Computed values

[HSE06@PBE] ZnSe in P4/nmm, sheet, 4 layers: electron affinity χ = 3.63 eV; vs experimental value: ZnSe (F-43m): electron affinity = 4.09 eV (300 K)